Calculations on Mo(PhMe)2 adsorbed on Mo(110) precovered with 1.1 PhMe per nm² (1.75 nm² cell) with rev-vdW-DF2 yield a shortest C-Mo distance (adsorbate C, surface Mo) of 2.24 angstrom, a d_max(Mo-C) within the adsorbate of 2.50 angstrom and a longest C–C bond in the adsorbed species of 1.50 angstrom.